Computed values

1. N–Cr pair (neutral atoms, isolated), lowest-energy electronic solution found, vs. two non-interacting atoms: scalar-relativistic LDA (remark: not checked against measurements) interaction energy (1.4 Å apart) -5.256 eV
2. Al–Tl pair (neutral atoms, isolated), lowest-energy electronic solution found, vs. two non-interacting atoms: scalar-relativistic Hartree-Fock (remark: not checked against measurements) interaction energy (0.6 Å apart) 873.9 eV, interaction energy (0.7 Å apart) 526.5 eV, interaction energy (0.8 Å apart) 333.0 eV, interaction energy (0.9 Å apart) 213.3 eV
3. an isolated pair of neutral Na and Rb atoms, lowest electronic state found, relative to the separate atoms: scalar-relativistic Hartree-Fock (remark: not checked against measurements) interaction energy (3 Å apart) 0.416 eV
4. Sc–Hf pair (neutral atoms, isolated), lowest-energy electronic solution found, vs. two non-interacting atoms: scalar-relativistic PBE0 (remark: not checked against measurements) interaction energy (0.7 Å apart) 611.3 eV, interaction energy (0.8 Å apart) 360.9 eV, interaction energy (0.9 Å apart) 217.9 eV
5. O–Hg pair (neutral atoms, isolated), lowest-energy electronic solution found, vs. two non-interacting atoms: scalar-relativistic ωB97M-V (remark: not checked against measurements) interaction energy (0.5 Å apart) 989.2 eV, interaction energy (0.6 Å apart) 544.4 eV, interaction energy (0.7 Å apart) 311.2 eV, interaction energy (0.8 Å apart) 184.5 eV, interaction energy (0.9 Å apart) 111.8 eV, interaction energy (1 Å apart) 68.07 eV
6. an isolated pair of neutral Ca and V atoms, lowest electronic state found, relative to the separate atoms: scalar-relativistic r2SCAN (remark: not checked against measurements; r2SCAN's free V atom has a configuration that isn't the lowest in CCSD(T)) interaction energy (2.4 Å apart) -0.708 eV
7. an isolated pair of neutral Ti and Ge atoms, lowest electronic state found, relative to the separate atoms: scalar-relativistic LDA (remark: not checked against measurements) interaction energy (0.6 Å apart) 653.1 eV, interaction energy (0.7 Å apart) 387.0 eV, interaction energy (0.8 Å apart) 243.4 eV, interaction energy (0.9 Å apart) 155.0 eV, interaction energy (1 Å apart) 97.90 eV, interaction energy (1.1 Å apart) 61.49 eV
8. an isolated pair of neutral As and Br atoms, lowest electronic state found, relative to the separate atoms: scalar-relativistic r2SCAN (remark: not checked against measurements) interaction energy (0.6 Å apart) 1050.5 eV, interaction energy (0.7 Å apart) 581.9 eV, interaction energy (0.8 Å apart) 339.0 eV, interaction energy (0.9 Å apart) 209.1 eV, interaction energy (1 Å apart) 134.4 eV, interaction energy (1.1 Å apart) 88.07 eV
9. As–Bi pair (neutral atoms, isolated), lowest-energy electronic solution found, vs. two non-interacting atoms: scalar-relativistic LDA (remark: not checked against measurements; lacks spin-orbit coupling, which matters here) interaction energy (1.1 Å apart) 146.5 eV, interaction energy (1.2 Å apart) 93.46 eV, interaction energy (1.3 Å apart) 59.89 eV, interaction energy (1.4 Å apart) 38.04 eV, interaction energy (1.5 Å apart) 23.49 eV, interaction energy (1.6 Å apart) 13.67 eV
10. Na–Te pair (neutral atoms, isolated), lowest-energy electronic solution found, vs. two non-interacting atoms: scalar-relativistic CCSD(T) (remark: not checked against measurements) interaction energy (0.7 Å apart) 397.5 eV, interaction energy (0.8 Å apart) 251.8 eV, interaction energy (0.9 Å apart) 156.8 eV, interaction energy (1 Å apart) 98.35 eV, interaction energy (1.1 Å apart) 63.05 eV, interaction energy (1.2 Å apart) 41.51 eV
11. an isolated pair of neutral Co and Os atoms, lowest electronic state found, relative to the separate atoms: scalar-relativistic LDA (remark: not checked against measurements; lacks spin-orbit coupling, which matters here) interaction energy (1.6 Å apart) 0.007 eV, interaction energy (1.8 Å apart) -4.186 eV, interaction energy (2 Å apart) -5.179 eV
12. an isolated pair of neutral N and Cs atoms, lowest electronic state found, relative to the separate atoms: scalar-relativistic PBE0 (remark: not checked against measurements) interaction energy (1.8 Å apart) 0.630 eV, interaction energy (2 Å apart) -0.269 eV, interaction energy (2.2 Å apart) -1.019 eV
13. S–Ag pair (neutral atoms, isolated), lowest-energy electronic solution found, vs. two non-interacting atoms: scalar-relativistic CCSD(T) (remark: not checked against measurements) interaction energy (0.6 Å apart) 794.5 eV, interaction energy (0.7 Å apart) 484.0 eV, interaction energy (0.8 Å apart) 290.4 eV, interaction energy (0.9 Å apart) 173.8 eV, interaction energy (1 Å apart) 106.1 eV, interaction energy (1.1 Å apart) 66.20 eV
14. As–Sr pair (neutral atoms, isolated), lowest-energy electronic solution found, vs. two non-interacting atoms: scalar-relativistic ωB97M-V (remark: not checked against measurements) interaction energy (0.3 Å apart) 8051.8 eV, interaction energy (0.35 Å apart) 5437.0 eV, interaction energy (0.4 Å apart) 3780.4 eV, interaction energy (0.45 Å apart) 2698.3 eV, interaction energy (0.5 Å apart) 1994.4 eV, interaction energy (0.6 Å apart) 1105.8 eV
15. an isolated pair of neutral Na and Ag atoms, lowest electronic state found, relative to the separate atoms: scalar-relativistic CCSD(T) (remark: not checked against measurements) interaction energy (1.1 Å apart) 58.06 eV, interaction energy (1.2 Å apart) 36.81 eV, interaction energy (1.3 Å apart) 23.18 eV, interaction energy (1.4 Å apart) 14.62 eV, interaction energy (1.5 Å apart) 9.137 eV, interaction energy (1.6 Å apart) 5.572 eV
16. isolated system of two neutral gallium atoms, lowest-energy electronic solution found, vs. two non-interacting atoms: scalar-relativistic PBE0 (remark: not checked against measurements) interaction energy (1.2 Å apart) 39.66 eV, interaction energy (1.3 Å apart) 25.26 eV, interaction energy (1.4 Å apart) 16.10 eV, interaction energy (1.5 Å apart) 10.10 eV, interaction energy (1.6 Å apart) 6.119 eV, interaction energy (1.8 Å apart) 1.651 eV
17. Mo–Pt pair (neutral atoms, isolated), lowest-energy electronic solution found, vs. two non-interacting atoms: scalar-relativistic ωB97M-V (remark: not checked against measurements) interaction energy (0.35 Å apart) 10921.1 eV, interaction energy (0.4 Å apart) 7499.3 eV, interaction energy (0.45 Å apart) 5223.6 eV, interaction energy (0.5 Å apart) 3702.4 eV, interaction energy (0.6 Å apart) 2005.3 eV, interaction energy (0.7 Å apart) 1159.3 eV
18. Li–Ca pair (neutral atoms, isolated), lowest-energy electronic solution found, vs. two non-interacting atoms: scalar-relativistic r2SCAN (remark: not checked against measurements) interaction energy (0.7 Å apart) 79.43 eV, interaction energy (0.8 Å apart) 54.61 eV, interaction energy (0.9 Å apart) 37.31 eV, interaction energy (1 Å apart) 25.39 eV, interaction energy (1.1 Å apart) 17.33 eV, interaction energy (1.2 Å apart) 11.98 eV
19. V–Nb pair (neutral atoms, isolated), lowest-energy electronic solution found, vs. two non-interacting atoms: scalar-relativistic MP2 (remark: not checked against measurements; less sure, as one determinant describes the pair poorly; far from CCSD(T), as second order isn't enough) interaction energy (1.8 Å apart) -8.262 eV
20. Ge–Rh pair (neutral atoms, isolated), lowest-energy electronic solution found, vs. two non-interacting atoms: scalar-relativistic LDA (remark: not checked against measurements) interaction energy (1.3 Å apart) 32.39 eV, interaction energy (1.4 Å apart) 17.48 eV, interaction energy (1.5 Å apart) 8.120 eV, interaction energy (1.6 Å apart) 2.262 eV, interaction energy (1.8 Å apart) -3.505 eV, interaction energy (2 Å apart) -5.286 eV
21. K–Te pair (neutral atoms, isolated), lowest-energy electronic solution found, vs. two non-interacting atoms: scalar-relativistic r2SCAN (remark: not checked against measurements) interaction energy (0.6 Å apart) 1017.1 eV, interaction energy (0.7 Å apart) 606.6 eV, interaction energy (0.8 Å apart) 384.8 eV, interaction energy (0.9 Å apart) 256.6 eV, interaction energy (1 Å apart) 175.7 eV, interaction energy (1.1 Å apart) 121.6 eV
22. Ca–Lu pair (neutral atoms, isolated), lowest-energy electronic solution found, vs. two non-interacting atoms: scalar-relativistic PBE0 (remark: not checked against measurements) interaction energy (1.3 Å apart) 42.00 eV, interaction energy (1.4 Å apart) 28.91 eV, interaction energy (1.5 Å apart) 20.07 eV, interaction energy (1.6 Å apart) 14.08 eV, interaction energy (1.8 Å apart) 7.189 eV, interaction energy (2 Å apart) 3.759 eV
23. Na–Sc pair (neutral atoms, isolated), lowest-energy electronic solution found, vs. two non-interacting atoms: scalar-relativistic CCSD(T) (remark: not checked against measurements) interaction energy (2.6 Å apart) 0.545 eV, interaction energy (2.8 Å apart) 0.196 eV
24. Xe–Pt pair (neutral atoms, isolated), lowest-energy electronic solution found, vs. two non-interacting atoms: scalar-relativistic CCSD(T) (remark: not checked against measurements; lacks spin-orbit coupling, which matters here) interaction energy (2 Å apart) 2.249 eV, interaction energy (2.2 Å apart) -0.022 eV, interaction energy (2.4 Å apart) -0.636 eV
25. Ga–Ba pair (neutral atoms, isolated), lowest-energy electronic solution found, vs. two non-interacting atoms: scalar-relativistic LDA (remark: not checked against measurements) interaction energy (2.2 Å apart) 1.093 eV, interaction energy (2.4 Å apart) -0.212 eV, interaction energy (2.6 Å apart) -0.925 eV
26. Zn–La pair (neutral atoms, isolated), lowest-energy electronic solution found, vs. two non-interacting atoms: scalar-relativistic PBE0 (remark: not checked against measurements) interaction energy (0.3 Å apart) 9982.1 eV, interaction energy (0.35 Å apart) 6732.7 eV, interaction energy (0.4 Å apart) 4684.9 eV, interaction energy (0.45 Å apart) 3277.7 eV, interaction energy (0.5 Å apart) 2354.9 eV, interaction energy (0.6 Å apart) 1309.8 eV
27. an isolated pair of neutral N and Xe atoms, lowest electronic state found, relative to the separate atoms: scalar-relativistic r2SCAN (remark: not checked against measurements) interaction energy (1.1 Å apart) 46.71 eV, interaction energy (1.2 Å apart) 29.20 eV, interaction energy (1.3 Å apart) 18.25 eV, interaction energy (1.4 Å apart) 11.51 eV, interaction energy (1.5 Å apart) 7.391 eV, interaction energy (1.6 Å apart) 4.919 eV
28. an isolated pair of neutral H and Sb atoms, lowest electronic state found, relative to the separate atoms: scalar-relativistic CCSD(T) (remark: not checked against measurements) interaction energy (0.05 Å apart) 9520.7 eV, interaction energy (0.07 Å apart) 5943.1 eV, interaction energy (0.1 Å apart) 3451.0 eV, interaction energy (0.125 Å apart) 2385.8 eV, interaction energy (0.15 Å apart) 1740.0 eV, interaction energy (0.2 Å apart) 1037.7 eV
29. an isolated pair of neutral Si and Os atoms, lowest electronic state found, relative to the separate atoms: scalar-relativistic ωB97M-V (remark: not checked against measurements; lacks spin-orbit coupling, which matters here) interaction energy (1.5 Å apart) 8.294 eV, interaction energy (1.6 Å apart) 3.302 eV, interaction energy (1.8 Å apart) -1.803 eV, interaction energy (2 Å apart) -3.888 eV
30. Ni–Lu pair (neutral atoms, isolated), lowest-energy electronic solution found, vs. two non-interacting atoms: scalar-relativistic PBE0 (remark: not checked against measurements) interaction energy (0.7 Å apart) 686.2 eV, interaction energy (0.8 Å apart) 378.9 eV, interaction energy (0.9 Å apart) 216.7 eV, interaction energy (1 Å apart) 127.5 eV, interaction energy (1.1 Å apart) 75.83 eV, interaction energy (1.2 Å apart) 44.79 eV
31. B–Cr pair (neutral atoms, isolated), lowest-energy electronic solution found, vs. two non-interacting atoms: scalar-relativistic CCSD(T) (remark: not checked against measurements) interaction energy (0.1 Å apart) 8768.3 eV, interaction energy (0.125 Å apart) 6150.1 eV, interaction energy (0.15 Å apart) 4526.5 eV, interaction energy (0.2 Å apart) 2650.9 eV, interaction energy (0.25 Å apart) 1651.4 eV, interaction energy (0.3 Å apart) 1082.0 eV
32. an isolated pair of neutral Mo and Bi atoms, lowest electronic state found, relative to the separate atoms: scalar-relativistic ωB97M-V (remark: not checked against measurements; lacks spin-orbit coupling, which matters here) interaction energy (2 Å apart) 3.440 eV, interaction energy (2.2 Å apart) 0.118 eV, interaction energy (2.4 Å apart) -1.170 eV